Relaxed structures from a DFT study of As on Si's site next to Si on C's site in SiC (P63mc); 4H polytype, on the hexagonal site of C and the quasi-cubic site of Si

They can include metastable forms, forms that only their symmetry keeps from distorting, and reference structures, such as a clean host or a free molecule. Many lattices were held, and may come from another functional. Learned potentials proposed many of the starting structures, and made any amorphous part.

A supercell with the defect (1 As, 79 C and 80 Si atoms, net moment 1 μB), relaxed in HSE06:
160
Lattice="-6.1558 10.6622 0 7.6948 -2.6655 -10.0772 -12.3116 -5.3311 0" pbc="T T T"
Si -9.225 -0.002 -10.075
Si 1.594 2.662 -10.074
Si -4.836 2.57 -9.976
Si -1.321 2.577 -9.971
As -3.076 5.701 -9.936
C -6.156 -5.327 -8.194
C -3.079 -5.331 -8.195
C -7.694 -2.669 -8.191
C -4.614 -2.658 -8.197
C -1.536 -2.661 -8.194
C 1.538 -2.671 -8.185
C 4.621 -2.67 -8.187
C -9.235 -0.002 -8.184
C -6.169 -0.004 -8.19
C -3.073 0.01 -8.193
C 0.009 -0.003 -8.183
C 3.077 -0.006 -8.192
C -10.779 2.664 -8.19
C -7.709 2.659 -8.188
C 1.551 2.66 -8.179
C -6.154 5.329 -8.195
C 0 5.328 -8.184
C -4.662 2.64 -8.114
C -1.492 2.642 -8.109
C -3.078 5.324 -7.997
Si -4.62 -6.221 -7.569
Si -6.154 -3.55 -7.572
Si -3.075 -3.55 -7.576
Si -0.002 -3.554 -7.56
Si -7.701 -0.897 -7.557
Si -4.62 -0.876 -7.576
Si -1.536 -0.887 -7.561
Si 1.538 -0.896 -7.553
Si 4.615 -0.892 -7.57
Si -9.245 1.775 -7.555
Si 3.084 1.77 -7.557
Si -7.697 4.438 -7.571
Si 1.544 4.437 -7.552
Si -0.001 7.109 -7.552
Si -6.191 1.758 -7.521
Si -3.077 1.777 -7.545
Si 0.033 1.757 -7.511
Si -4.64 4.424 -7.517
Si -1.515 4.425 -7.509
Si -3.077 7.135 -7.515
C -7.711 -6.226 -5.684
C -9.236 -3.56 -5.665
C -6.158 -3.549 -5.682
C -3.078 -3.549 -5.685
C -10.772 -0.891 -5.655
C -7.699 -0.892 -5.663
C -4.62 -0.862 -5.694
C -1.541 -0.886 -5.666
C 1.533 -0.893 -5.659
C -12.316 1.778 -5.655
C -9.242 1.778 -5.659
C -3.077 1.788 -5.656
C -10.776 4.443 -5.678
C -7.686 4.435 -5.686
C -6.155 7.104 -5.666
C -6.176 1.773 -5.641
C 0.014 1.767 -5.63
C -4.629 4.438 -5.634
C -1.524 4.442 -5.629
C -3.082 7.123 -5.629
Si -6.177 -5.337 -5.086
Si -7.699 -2.67 -5.052
Si -1.536 -2.668 -5.054
Si -4.616 -2.632 -5.097
Si -3.078 0.012 -5.051
Si -9.217 5.325 -5.088
Si -10.765 -2.666 -5.027
Si -12.303 0.004 -5.023
Si -9.234 0.001 -5.036
Si -6.162 0.003 -5.044
Si 0 -0.007 -5.028
Si 3.071 -0.004 -5.043
Si -13.853 2.671 -5.03
Si -10.777 2.672 -5.038
Si -7.703 2.669 -5.035
Si -4.625 2.664 -5.03
Si -1.531 2.665 -5.025
Si -6.16 5.331 -5.033
Si -3.078 5.334 -5.033
Si -4.622 7.999 -5.027
C -9.244 -5.334 -3.155
C -7.703 -2.672 -3.165
C -4.616 -2.606 -3.228
C -6.158 0.013 -3.162
C -3.075 0.017 -3.167
C -12.344 5.32 -3.215
C -9.203 5.322 -3.218
C -7.689 7.99 -3.166
C -10.771 -2.663 -3.142
C -12.304 0.009 -3.139
C -9.232 0.005 -3.146
C -0.005 -0.005 -3.142
C -13.852 2.669 -3.144
C -10.772 2.678 -3.143
C -7.696 2.674 -3.149
C -4.617 2.667 -3.146
C -1.535 2.67 -3.142
C -6.152 5.331 -3.148
C -3.075 5.331 -3.146
C -4.623 7.996 -3.141
Si -10.772 6.243 -2.783
Si -6.174 -1.76 -2.563
Si -3.056 -1.757 -2.563
Si -10.78 -4.442 -2.519
Si -7.706 -4.446 -2.533
Si -12.308 -1.769 -2.517
Si -9.233 -1.773 -2.518
Si -13.849 0.89 -2.518
Si -10.767 0.9 -2.514
Si -7.693 0.899 -2.521
Si -4.616 0.892 -2.527
Si -1.537 0.896 -2.517
Si -15.394 3.554 -2.52
Si -12.317 3.563 -2.524
Si -9.227 3.568 -2.526
Si -6.151 3.556 -2.52
Si -3.076 3.555 -2.518
Si -7.686 6.219 -2.529
Si -4.61 6.22 -2.518
Si -6.158 8.884 -2.514
C -6.292 -1.69 -0.688
C -9.086 8.98 -0.69
C -10.801 -4.436 -0.625
C -12.309 -1.759 -0.624
C -9.254 -1.766 -0.623
C -13.85 0.876 -0.624
C -10.767 0.907 -0.622
C -7.7 0.91 -0.625
C -4.614 0.889 -0.633
C -1.525 0.925 -0.625
C -12.343 3.521 -0.622
C -9.203 3.535 -0.623
C -15.393 3.554 -0.625
C -6.143 3.554 -0.622
C -3.076 3.552 -0.623
C -13.938 6.22 -0.629
C -7.605 6.222 -0.625
C -4.584 6.221 -0.622
Si -10.772 6.289 -0.602
C -6.134 8.891 -0.618
Si -10.787 -2.659 -0.006
Si -7.733 -2.666 -0.008
Si -13.843 -2.647 -0.005
Si -15.378 -0.008 -0.003
Si -12.303 0.01 -0.007
Si -9.234 0.011 -0.005
Si -6.173 0.04 -0.001
Si -3.054 0.048 -0.002
Si -0.012 0.005 -0.003
Si -13.872 2.639 -0.004
Si -10.768 2.681 -0.002
Si -7.68 2.657 0.001
Si -4.611 2.662 -0.006
Si -15.445 5.326 -0.003
Si -7.654 7.996 0
